First-principles data

According to HSE06 on r2SCAN+rVV10 geometries, an unsupported (011) nanosheet comprising 5 cationic layers of orthorhombic Pca21-Hf0.5Zr0.5O2 (polar axis along c, alternating Hf and Zr planes, clean surfaces) (remark: not checked against measurements) has a parent-crystal ΔE vs. bulk monoclinic (P21/c) of 66.5 meV per cation.
According to one-shot HSE06 on r2SCAN+rVV10 orbitals and geometries, a freestanding (101)-oriented tetragonal ZrO2 (P42/nmc) thin film with a thickness of 5 cation layers (indexed to lattice parameters 3.6, 3.6 and 5.2 Å, both faces N-substituted, each with 1 × (2 N for 3 O) per 45 Å² cell) (remark: not checked against measurements) has a parent-crystal ΔE vs. bulk monoclinic (P21/c) of 96.6 meV per cation.
At the r2SCAN+rVV10 level, the 8-cation-layer unsupported (101) slab of polar Pmn2_1 HfO2 (indexed to lattice parameters 3.4, 5.1 and 3.8 Å, clean slab, sides designated by its bulk-truncated polarization) (remark: not checked against measurements) shows a parent-crystal ΔE vs. bulk monoclinic (P21/c) of 109.9 meV per cation.